First-principles data

* BaMnF4 (010) [Cmc2_1], film 7.5 angstroms in thickness: PBEsol (remark: not the ground state) electron affinity 2.1 eV
* LiLa2RuO6 [P2_1/c], neutral H at an interstitial site, calculated in a cell of 40 atoms: BEEF-vdW (remark: not the ground state) total spin moment per cell 11 μ_B, largest single-site spin moment (m_max) 1.885 μ_B
* VCr (111) [Fd-3m], film 10.0 angstroms in thickness: PBEsol surface energy γ 3.6 J/m2
* Ca2Sc2Sb2P [I4/mmm], neutral P-on-Sb antisite, 35-atom cell, from the pure elements: LDA (remark: doubtful: it includes the strain energy of another functional's geometry) defect formation enthalpy ΔHf 0.4 eV
* CdIn2GeN4 [I-42m], neutral vacancy on the Cd sublattice, calculated in a cell of 32 atoms: PBEsol total spin moment per cell 2 μ_B, largest single-site spin moment (m_max) 0.338 μ_B
* Ga2PSb [P3m1]: PBEsol computed energy gap 0.0 eV
* FeRhCoGa (110) [F-43m], film 6.2 angstroms in thickness: optPBE-vdW total magnetic moment per atom 1.1 Bohr magnetons per atom
* AlSnO3 [P-31m]: PBEsol bulk modulus 109 GPa
* Y2GaSi2 [P4/mbm], Sn dopant on a Ga site, site fraction 1/6: HSE06 density of states within about 0.4 eV of the Fermi energy 0.309 states/eV per atom
* beta-SrCN2 (10-10), film 5.7 angstroms in thickness: HSE06 E_vac − E_VBM 4.4 eV
* MgZn2S3 [P31m], P dopant on a S site (next to 4 Zn), site fraction 1/18: LDA (remark: doubtful: the moment doesn't fit the electron count, so bands are partly filled on this k-mesh) total spin moment per cell 0.528 μ_B, largest single-site spin moment (m_max) 0.201 μ_B
* HfTiCu2Ge4 [P4mm], neutral Hf vacancy, 32-atom cell: r2SCAN+SOC density of states within about 0.4 eV of the Fermi energy 0.402 states/eV per atom
* Rb2Cu2TiTe4 [C222], Mn dopant on a Cu site (site 2 of 2), site fraction 1/8: r2SCAN total spin moment per cell 4 μ_B, largest single-site spin moment (m_max) 4.176 μ_B
* SnSe2, Bi dopant on a Se site in a sheet, site fraction 1/24: PET-MAD-S 1.6 (machine-learned potential) ΔE_sub 1.9 eV
* Ti6Ni7Al16 [Fm-3m], Co dopant on a Ni site (site 1 of 2), site fraction 1/7: LDA (VWN) density of states within about 0.4 eV of the Fermi energy 0.434 states/eV per atom
* MgCd2ZnSe4 [P3m1]: r2SCAN+D3(BJ) electron effective mass m* 0.14 mₑ
* HfNi2As2 (11-20) [P-3m1], film 7.9 angstroms in thickness: r2SCAN+rVV10 surface energy γ 1.6 J/m2
* W4AlSe8 [F-43m], Br dopant on a Se site (4-fold site), site fraction 1/16: PBEsol ΔE_sub 0.4 eV
* Ca2CdSb2 [Pnma], (010) surface, 9.2 Å film: AM05 computed energy gap 0.9 eV
* CsClF2 [Pnnm], neutral vacancy on the Cl sublattice, 32-atom host supercell, chemical potentials taken from the elemental phases: PBEsol defect formation enthalpy ΔHf 2.0 eV
* Ir2ZnGa (110) [P4/mmm], film 10.6 angstroms in thickness: r2SCAN average nearest-neighbor distance 2.565 Å, slab thickness between the outermost nuclei 8.794 Å, shortest interatomic distance d_min 2.514 Å
* CuAgV2O6 [Immm]: r2SCAN cell volume per atom 10 Å3/atom
* LiAlMo2O8 [P-1], Ta dopant on a Mo site (site 1 of 2), site fraction 1/8: PBEsol (remark: doubtful: the cell isn't fully relaxed) ΔE_sub -0.3 eV
* MgNb2Ir3 [P4/mmm], (110) surface, 6.2 Å film: HSE06 work function Φ 4.4 eV